Calculated properties

Au2Ca4Ba in #11 was studied in DFT (r2SCAN), where its Ca–Au nearest-neighbor distance equals 3.02 Å and its Ba–Au nearest-neighbor distance equals 3.26 Å.
Sn3AsSe2 in C2/c was studied in r2SCAN+rVV10, where its Sn–As nearest-neighbor distance equals 2.85 Å and its Sn–Se nearest-neighbor distance equals 2.90 Å.
Within r2SCAN+rVV10, Ga3Ba3As5 in #167 is found to have a Ga–As nearest-neighbor distance of 2.41 Å and a Ba–As nearest-neighbor distance of 3.20 Å.
U2CdTl2Se6 in #12 was studied in r2SCAN+rVV10, where its U–Se nearest-neighbor distance equals 2.83 Å, its Cd–Se nearest-neighbor distance equals 2.84 Å and its Tl–Se nearest-neighbor distance equals 3.25 Å.
PdMnSr2O6 in #148 was studied in r2SCAN+U, where its Mn–O nearest-neighbor distance equals 1.92 Å, its Pd–O nearest-neighbor distance equals 2.01 Å and its Sr–O nearest-neighbor distance equals 2.46 Å.
Al2AuIr2MnTi2 in #115 was studied in DFT (r2SCAN), where its Ti–Ir nearest-neighbor distance equals 2.58 Å, its Ti–Mn nearest-neighbor distance equals 2.58 Å, its Ir–Al nearest-neighbor distance equals 2.61 Å, its Mn–Al nearest-neighbor distance equals 2.61 Å and its Au–Al nearest-neighbor distance equals 2.68 Å.
MoP2O7 in P21/c was studied in r2SCAN+U, where its P–O nearest-neighbor distance equals 1.50 Å and its Mo–O nearest-neighbor distance equals 1.98 Å.
Within DFT (r2SCAN), CsCrPuO6 in Imma is found to have a Cr–O nearest-neighbor distance of 1.79 Å, a Pu–O nearest-neighbor distance of 1.95 Å and a Cs–O nearest-neighbor distance of 3.15 Å.
Within DFT (r2SCAN), SnIrBa4 in #15 is found to have a Ba–Ir nearest-neighbor distance of 3.19 Å and a Ba–Sn nearest-neighbor distance of 3.56 Å.
Within DFT (r2SCAN), Sc5Rh4Au in P4/mmm is found to have a Sc–Rh nearest-neighbor distance of 2.78 Å and a Sc–Au nearest-neighbor distance of 2.93 Å.
Within DFT (r2SCAN), Sn3Pd2Ca3 in #12 is found to have a Pd–Sn nearest-neighbor distance of 2.66 Å, a Ca–Pd nearest-neighbor distance of 2.77 Å and a Ca–Sn nearest-neighbor distance of 3.24 Å.
Within r2SCAN+rVV10, C18H14Cl2N2O2 in #2 is found to have a H–O nearest-neighbor distance of 0.98 Å, a H–N nearest-neighbor distance of 1.04 Å, a C–H nearest-neighbor distance of 1.08 Å, a C–O nearest-neighbor distance of 1.23 Å, a C–N nearest-neighbor distance of 1.32 Å and a first-neighbor distance r(C–C) of 1.38 Å.
Within DFT (r2SCAN), Ni2HfMg in #123 is found to have a Hf–Ni nearest-neighbor distance of 2.65 Å and a Mg–Ni nearest-neighbor distance of 2.76 Å.
(C2H6OS)(CH2Cl2) in #2 was studied in r2SCAN+rVV10, where its C–H nearest-neighbor distance equals 1.09 Å, its O–S nearest-neighbor distance equals 1.51 Å and its C–Cl nearest-neighbor distance equals 1.78 Å.
Within DFT (r2SCAN), Ti3Ga in Pm-3n is found to have a first-neighbor distance r(Ti–Ti) of 2.53 Å and a Ti–Ga nearest-neighbor distance of 2.83 Å.
Within r2SCAN+U, Mn4OF8 in #9 is found to have a Mn–O nearest-neighbor distance of 1.84 Å and a Mn–F nearest-neighbor distance of 1.86 Å.
PuK2RbF6 in #14 was studied in r2SCAN+U, where its Pu–F nearest-neighbor distance equals 2.27 Å, its K–F nearest-neighbor distance equals 2.60 Å and its Rb–F nearest-neighbor distance equals 2.68 Å.
NiPdRhS4 in Imma was studied in DFT (r2SCAN), where its Ni–S nearest-neighbor distance equals 2.28 Å, its Pd–S nearest-neighbor distance equals 2.33 Å and its Rh–S nearest-neighbor distance equals 2.35 Å.
Within r2SCAN+rVV10, C15H14BrMnN2O3S in #2 is found to have a H–C nearest-neighbor distance of 1.08 Å, a C–O nearest-neighbor distance of 1.15 Å, a N–C nearest-neighbor distance of 1.34 Å, a first-neighbor distance r(C–C) of 1.37 Å, a C–S nearest-neighbor distance of 1.71 Å and a Mn–C nearest-neighbor distance of 1.76 Å.
W4AlSe8 in #216 was studied in DFT (r2SCAN), where its Al–Se nearest-neighbor distance equals 2.41 Å and its W–Se nearest-neighbor distance equals 2.47 Å.
Within DFT (r2SCAN), Co2NiIr in P2/m is found to have a first-neighbor distance r(Co–Co) of 2.54 Å and a Ni–Ir nearest-neighbor distance of 2.54 Å.
CuTe2I in P21/c was studied in r2SCAN+rVV10, where its Cu–Te nearest-neighbor distance equals 2.54 Å and its Cu–I nearest-neighbor distance equals 2.61 Å.
Within DFT (r2SCAN), ScAg2Zn2 in Cm is found to have an Ag–Zn nearest-neighbor distance of 2.51 Å, a first-neighbor distance r(Zn–Zn) of 2.57 Å and a Sc–Zn nearest-neighbor distance of 2.79 Å.
CaAu3Al7 in R-3c was studied in DFT (r2SCAN), where its Au–Al nearest-neighbor distance equals 2.59 Å and its Ca–Au nearest-neighbor distance equals 3.24 Å.
Within DFT (r2SCAN), Ga3CrV12 in #47 is found to have a first-neighbor distance r(V–V) of 2.30 Å, a V–Cr nearest-neighbor distance of 2.60 Å and a V–Ga nearest-neighbor distance of 2.65 Å.
Within DFT (r2SCAN), SrMg8Ag4 in I4/mmm is found to have a first-neighbor distance r(Ag–Ag) of 2.84 Å, a Mg–Ag nearest-neighbor distance of 2.87 Å and a Sr–Mg nearest-neighbor distance of 3.45 Å.
Within DFT (r2SCAN), EuSi2 in I41/amd is found to have a first-neighbor distance r(Si–Si) of 2.30 Å and a Eu–Si nearest-neighbor distance of 3.11 Å.
Within r2SCAN+U, LiCeIn2Cl6 in C2/m is found to have a Li–Cl nearest-neighbor distance of 2.56 Å, a Ce–Cl nearest-neighbor distance of 2.73 Å and an In–Cl nearest-neighbor distance of 3.14 Å.
Within DFT (r2SCAN), Ac2Al2Ge in Cmcm is found to have a first-neighbor distance r(Al–Al) of 2.62 Å, an Al–Ge nearest-neighbor distance of 2.62 Å, an Ac–Ge nearest-neighbor distance of 3.34 Å and an Ac–Al nearest-neighbor distance of 3.38 Å.
CuCo3P4O16 in #6 was studied in r2SCAN+U, where its P–O nearest-neighbor distance equals 1.50 Å, its Cu–O nearest-neighbor distance equals 1.81 Å and its Co–O nearest-neighbor distance equals 1.85 Å.
Within r2SCAN+rVV10, Al2MgSe4 in #111 is found to have an Al–Se nearest-neighbor distance of 2.41 Å and a Mg–Se nearest-neighbor distance of 2.55 Å.
Within r2SCAN+rVV10, C20H14SSe in P-1 is found to have a C–H nearest-neighbor distance of 1.08 Å, a H–S nearest-neighbor distance of 1.35 Å, a first-neighbor distance r(C–C) of 1.38 Å and a C–Se nearest-neighbor distance of 1.99 Å.